Calculated properties

Task: estimate the r²SCAN result for Ga₄Ir₂RuSr (space group R-3m).
Answer: bare intraband plasma frequency ħω_p 3.65 eV, lowest bare plasma energy over all polarisations 1.27 eV, lowest bulk plasmon energy 16.36 eV, solar absorptance of an opaque sample 48 %, light transmittance τ_v of a 10 nm layer 27 % and width of the hyperbolic frequency range 0.24 eV

Task: estimate the r2SCAN+rVV10 result for Sb₄TeY₅ (space group I4/m).
Answer: bare intraband plasma frequency ħω_p 3.27 eV, lowest bulk plasmon energy 0.88 eV, photon-energy span of the clear window above the plasmon 0.12 eV, solar absorptance of an opaque sample 62 %, light transmittance τ_v of a 10 nm layer 36 % and width of the hyperbolic frequency range 0.00 eV

Task: estimate the r²SCAN result for Ag₄CaMg₂Sr (space group R-3m).
Answer: bare intraband plasma frequency ħω_p 6.00 eV, lowest bare plasma energy over all polarisations 4.45 eV, lowest bulk plasmon energy 8.29 eV, −ε_1/ε_2 at 633 nm 1.9, solar absorptance of an opaque sample 21 % and light transmittance τ_v of a 10 nm layer 50 %

Q: What does r²SCAN give for Au₃Sc₂ (space group I4/mmm)?
A: The bare intraband plasma frequency ħω_p is 4.35 eV, the lowest bare plasma energy over all polarisations is 4.01 eV, the lowest bulk plasmon energy is 11.49 eV, the solar absorptance of an opaque sample is 49 %, the light transmittance τ_v of a 10 nm layer is 30 % and the width of the hyperbolic frequency range is 0.00 eV.

Q: What does r²SCAN give for Ga₃Mg₃Pd₂Rh (space group P-62m)?
A: The bare intraband plasma frequency ħω_p is 5.16 eV, the lowest bare plasma energy over all polarisations is 4.69 eV, the lowest bulk plasmon energy is 14.65 eV, the −ε_1/ε_2 at 633 nm is 0.72, the solar absorptance of an opaque sample is 32 % and the light transmittance τ_v of a 10 nm layer is 31 %.

Q: What does r²SCAN give for Au₅Cu (space group Cmmm)?
A: The bare intraband plasma frequency ħω_p is 8.02 eV, the lowest bare plasma energy over all polarisations is 7.85 eV, the −ε_1/ε_2 at 633 nm is 1.7, the solar absorptance of an opaque sample is 22 %, the light transmittance τ_v of a 10 nm layer is 48 % and the width of the hyperbolic frequency range is 0.00 eV.

Task: estimate the r²SCAN result for Sr2Pd4Bi3 (space group Cmce).
Answer: bare intraband plasma frequency ħω_p 3.05 eV, lowest bare plasma energy over all polarisations 2.92 eV, lowest bulk plasmon energy 11.39 eV, −ε_1/ε_2 at 633 nm 0.23, solar absorptance of an opaque sample 44 % and light transmittance τ_v of a 10 nm layer 37 %

Q: What does r²SCAN give for Ca2Pd2Hg (space group Immm)?
A: The bare intraband plasma frequency ħω_p is 5.23 eV, the lowest bare plasma energy over all polarisations is 4.50 eV, the lowest bulk plasmon energy is 9.44 eV, the −ε_1/ε_2 at 633 nm is 0.45, the solar absorptance of an opaque sample is 40 % and the light transmittance τ_v of a 10 nm layer is 41 %.

Q: What does r²SCAN give for Ga₄MgPt₃Y₂ (space group P-4m2)?
A: The bare intraband plasma frequency ħω_p is 4.88 eV, the lowest bare plasma energy over all polarisations is 2.78 eV, the lowest bulk plasmon energy is 14.57 eV, the −ε_1/ε_2 at 633 nm is 0.77, the solar absorptance of an opaque sample is 36 % and the light transmittance τ_v of a 10 nm layer is 39 %.

Task: estimate the r²SCAN result for CuInSc (space group P-62m).
Answer: bare intraband plasma frequency ħω_p 3.26 eV, lowest bare plasma energy over all polarisations 1.51 eV, lowest bulk plasmon energy 12.61 eV, −ε_1/ε_2 at 633 nm 0.04, solar absorptance of an opaque sample 42 % and light transmittance τ_v of a 10 nm layer 25 %

Task: estimate the r²SCAN result for C₂InTi₄ (space group R-3m).
Answer: bare intraband plasma frequency ħω_p 3.48 eV, lowest bare plasma energy over all polarisations 2.25 eV, lowest bulk plasmon energy 15.77 eV, solar absorptance of an opaque sample 48 %, light transmittance τ_v of a 10 nm layer 28 % and width of the hyperbolic frequency range 0.00 eV

Task: estimate the r²SCAN result for MgIrGa5 (space group P4/mmm).
Answer: bare intraband plasma frequency ħω_p 5.08 eV, lowest bare plasma energy over all polarisations 4.55 eV, lowest bulk plasmon energy 14.69 eV, −ε_1/ε_2 at 633 nm 0.02, solar absorptance of an opaque sample 36 % and light transmittance τ_v of a 10 nm layer 13 %

Q: What does r²SCAN give for C₄Ca₂Co₃Fe₂ (space group Fmmm)?
A: The bare intraband plasma frequency ħω_p is 2.01 eV, the lowest bare plasma energy over all polarisations is 1.77 eV, the lowest bulk plasmon energy is 12.14 eV, the solar absorptance of an opaque sample is 50 %, the light transmittance τ_v of a 10 nm layer is 25 % and the width of the hyperbolic frequency range is 0.00 eV.

Q: What does r²SCAN give for SrLaCuGe3 (space group Fmmm)?
A: The bare intraband plasma frequency ħω_p is 2.92 eV, the lowest bare plasma energy over all polarisations is 1.93 eV, the lowest bulk plasmon energy is 13.57 eV, the solar absorptance of an opaque sample is 53 %, the light transmittance τ_v of a 10 nm layer is 26 % and the width of the hyperbolic frequency range is 0.00 eV.

Task: estimate the r²SCAN result for Mg2Pt5Au (space group Pbam).
Answer: bare intraband plasma frequency ħω_p 4.64 eV, lowest bare plasma energy over all polarisations 4.28 eV, lowest bulk plasmon energy 23.29 eV, −ε_1/ε_2 at 633 nm 0.14, solar absorptance of an opaque sample 32 % and light transmittance τ_v of a 10 nm layer 15 %

Q: What does r²SCAN give for Os₃Pu₅ (space group I4/mcm)?
A: The bare intraband plasma frequency ħω_p is 2.14 eV, the lowest bare plasma energy over all polarisations is 1.98 eV, the lowest bulk plasmon energy is 14.21 eV, the solar absorptance of an opaque sample is 38 %, the light transmittance τ_v of a 10 nm layer is 16 % and the width of the hyperbolic frequency range is 0.00 eV.

Task: estimate the r²SCAN result for CaGeP (space group P4/nmm).
Answer: bare intraband plasma frequency ħω_p 4.41 eV, lowest bare plasma energy over all polarisations 2.42 eV, lowest bulk plasmon energy 1.40 eV, photon-energy span of the clear window above the plasmon 0.00 eV, solar absorptance of an opaque sample 54 % and light transmittance τ_v of a 10 nm layer 35 %

Task: estimate the r2SCAN+rVV10 result for AuCa₆Sb₂ (space group P-62m).
Answer: bare intraband plasma frequency ħω_p 1.66 eV, lowest bare plasma energy over all polarisations 0.49 eV, lowest bulk plasmon energy 11.78 eV, interband threshold energy E_ib 0.31 eV, −ε_1/ε_2 at 633 nm 0.08 and solar absorptance of an opaque sample 57 %

Q: What does r²SCAN give for Ga₂Ir₂LaSr (space group P-3m1)?
A: The bare intraband plasma frequency ħω_p is 4.30 eV, the lowest bare plasma energy over all polarisations is 2.98 eV, the lowest bulk plasmon energy is 12.57 eV, the −ε_1/ε_2 at 633 nm is 0.14, the solar absorptance of an opaque sample is 42 % and the light transmittance τ_v of a 10 nm layer is 27 %.

Q: What does r²SCAN give for CScZr (space group P2₁/c)?
A: The bare intraband plasma frequency ħω_p is 2.77 eV, the lowest bare plasma energy over all polarisations is 1.73 eV, the lowest bulk plasmon energy is 15.40 eV, the solar absorptance of an opaque sample is 53 %, the light transmittance τ_v of a 10 nm layer is 46 % and the width of the hyperbolic frequency range is 0.00 eV.

Q: What does r²SCAN give for FeNi (space group I4₁/amd)?
A: The bare intraband plasma frequency ħω_p is 6.86 eV, the lowest bulk plasmon energy is 11.94 eV, the −ε_1/ε_2 at 633 nm is 0.16, the solar absorptance of an opaque sample is 33 %, the light transmittance τ_v of a 10 nm layer is 18 % and the width of the hyperbolic frequency range is 0.00 eV.

Task: estimate the r2SCAN+rVV10 result for RuS (space group P4/nmm).
Answer: bare intraband plasma frequency ħω_p 3.66 eV, lowest bare plasma energy over all polarisations 1.70 eV, lowest bulk plasmon energy 21.99 eV, solar absorptance of an opaque sample 58 %, light transmittance τ_v of a 10 nm layer 24 % and width of the hyperbolic frequency range 0.14 eV

Task: estimate the r²SCAN result for Ca₄Ga₃Pd (space group Pmm2).
Answer: bare intraband plasma frequency ħω_p 3.44 eV, lowest bare plasma energy over all polarisations 1.79 eV, lowest bulk plasmon energy 11.08 eV, −ε_1/ε_2 at 633 nm 0.43, solar absorptance of an opaque sample 39 % and light transmittance τ_v of a 10 nm layer 36 %

Task: estimate the r2SCAN+rVV10 result for AuBaBi₂Rh (space group P2₁/m).
Answer: bare intraband plasma frequency ħω_p 4.01 eV, lowest bare plasma energy over all polarisations 2.89 eV, lowest bulk plasmon energy 10.87 eV, −ε_1/ε_2 at 633 nm 0.18, solar absorptance of an opaque sample 44 % and light transmittance τ_v of a 10 nm layer 34 %